{"compound": "C12H21BrO3", "space_group": "P-1", "method": "r²SCAN+rVV10 shifted to the HSE06 gap", "principal refractive index at 589 nm (axis inclined 27° to c)": 1.60, "n(589 nm) at 50° from the a axis": 1.63, "n(589 nm) at 40° from the a axis": 1.69}
{"compound": "Cs2Y2US6", "space_group": "C2/m, monoclinic", "method": "r²SCAN+rVV10 shifted to the HSE06 gap", "refractive index at 589 nm normal to the ab plane": 2.01, "n(589 nm) at 6° from the a axis": 2.14, "refractive index n for 589 nm light polarised nearly perpendicular to (010)": 2.15}
{"compound": "RaCo2(AsO4)2", "space_group": "R-3, rhombohedral", "method": "r²SCAN+U shifted to the HSE06 gap", "refractive index for 589 nm light polarised normal to the c axis": 1.88, "c-axis refractive index at 589 nm": 1.86}
{"compound": "SmH2I", "space_group": "R-3m, rhombohedral", "method": "r²SCAN+rVV10 shifted to the HSE06 gap", "refractive index for 589 nm light polarised normal to the c axis": 2.67, "c-axis refractive index at 589 nm": 2.48}
{"compound": "AgHfF5", "space_group": "Immm, orthorhombic", "method": "r²SCAN shifted to the HSE06 gap", "n (E ∥ a, λ = 589 nm)": 1.46, "n_b(589 nm)": 1.51, "c-axis refractive index at 589 nm": 1.51}
{"compound": "Ba2InAsTe5", "space_group": "Cmc21", "method": "r²SCAN+rVV10 shifted to the HSE06 gap", "n (E ∥ a, λ = 589 nm)": 5.20, "n_b(589 nm)": 3.34, "c-axis refractive index at 589 nm": 4.71}
{"compound": "InTe", "space_group": "C2/m, monoclinic", "method": "r²SCAN+rVV10 shifted to the HSE06 gap", "n_b(589 nm)": 3.54, "index of refraction for 589 nm light polarized perpendicular to the bc-plane": 3.64, "c-axis refractive index at 589 nm": 3.81}
{"compound": "Zn2PN3", "space_group": "Cmc21", "method": "r²SCAN shifted to the HSE06 gap", "n (E ∥ a, λ = 589 nm)": 2.18, "n_b(589 nm)": 2.18, "c-axis refractive index at 589 nm": 2.19}
{"compound": "Rb2MoO4", "space_group": "Pnma", "method": "r²SCAN shifted to the HSE06 gap", "n (E ∥ a, λ = 589 nm)": 1.77, "n_b(589 nm)": 1.76, "c-axis refractive index at 589 nm": 1.75}
{"compound": "Rb2Mg2O3", "space_group": "P21/c, monoclinic", "method": "r²SCAN shifted to the HSE06 gap", "index of refraction for 589 nm light polarized perpendicular to the bc-plane": 1.71, "c-axis refractive index at 589 nm": 1.73, "n_b(589 nm)": 1.74}
{"compound": "Na4Sn2Si3O12", "space_group": "R-3c, rhombohedral", "method": "r²SCAN shifted to the HSE06 gap", "refractive index for 589 nm light polarised normal to the c axis": 1.64, "c-axis refractive index at 589 nm": 1.63}
{"compound": "NaVCl4", "space_group": "C2/c", "method": "r²SCAN+U+rVV10 shifted to the HSE06 gap", "principal refractive index at 589 nm (axis inclined 43° to c)": 1.77, "n_b(589 nm)": 1.91, "n(589 nm) at 13° from the a axis": 1.92}
{"compound": "Nd2Mn3Sb4S12", "space_group": "P-1, triclinic", "method": "r²SCAN shifted to the HSE06 gap", "principal refractive index at 589 nm (axis inclined 18° to c)": 3.29, "n(589 nm) at 50° from the a axis": 3.48, "n(589 nm) at 41° from the a axis": 3.72}
{"compound": "HgSn2Br6", "space_group": "C2/m, monoclinic", "method": "r²SCAN+rVV10 shifted to the HSE06 gap", "n(589 nm) at 19° from the a axis": 2.41, "n_b(589 nm)": 2.47, "principal refractive index at 589 nm (axis inclined 16° to c)": 2.51}
{"compound": "PbBi6Te10", "space_group": "R-3m, rhombohedral", "method": "r²SCAN+rVV10 shifted to the HSE06 gap", "refractive index for 589 nm light polarised normal to the c axis": 7.16, "c-axis refractive index at 589 nm": 8.05}
{"compound": "C10H10O2S2", "space_group": "P21, monoclinic", "method": "r²SCAN+rVV10 shifted to the HSE06 gap", "principal refractive index at 589 nm (axis inclined 35° to c)": 1.85, "n_b(589 nm)": 1.85, "n(589 nm) at 43° from the a axis": 2.00}
{"compound": "Hf2ON2", "space_group": "P1, triclinic", "method": "r²SCAN shifted to the HSE06 gap", "n(589 nm) at 52° from the a axis": 2.56, "principal refractive index at 589 nm (axis inclined 33° to c)": 2.57, "real part of the refractive index at 589 nm with the electric field 33° off the b axis": 2.60}
{"compound": "RbDy(SO4)2", "space_group": "Pnna, orthorhombic", "method": "r²SCAN shifted to the HSE06 gap", "n (E ∥ a, λ = 589 nm)": 1.65, "n_b(589 nm)": 1.62, "c-axis refractive index at 589 nm": 1.67}
{"compound": "C17H10N4O5", "space_group": "C2/c, monoclinic", "method": "r²SCAN+rVV10 shifted to the HSE06 gap", "n(589 nm) at 22° from the a axis": 1.70, "principal refractive index at 589 nm (axis inclined 42° to c)": 2.26, "n_b(589 nm)": 2.27}
{"compound": "CaMg2TeO6", "space_group": "R3, rhombohedral", "method": "r²SCAN shifted to the HSE06 gap", "refractive index for 589 nm light polarised normal to the c axis": 1.81, "c-axis refractive index at 589 nm": 1.79}
{"compound": "Na2In2TeS6", "space_group": "C2/m", "method": "r²SCAN shifted to the HSE06 gap", "n (λ = 589 nm, E nearly ⊥ ab)": 2.86, "n(589 nm) at 5° from the a axis": 3.23, "n_b(589 nm)": 3.33}
{"compound": "K3Tl3ZrO8", "space_group": "R-3m, rhombohedral", "method": "r²SCAN shifted to the HSE06 gap", "refractive index for 589 nm light polarised normal to the c axis": 2.21, "c-axis refractive index at 589 nm": 1.96}
{"compound": "CsFeMo2O8", "space_group": "P-3", "method": "r²SCAN+U shifted to the HSE06 gap", "refractive index for 589 nm light polarised normal to the c axis": 1.94, "c-axis refractive index at 589 nm": 1.95}
{"compound": "K2CeYSe4", "space_group": "P2/m", "method": "r²SCAN+rVV10 shifted to the HSE06 gap", "refractive index at 589 nm normal to the ab plane": 2.08, "n_b(589 nm)": 2.20, "n (E ∥ a, λ = 589 nm)": 2.20}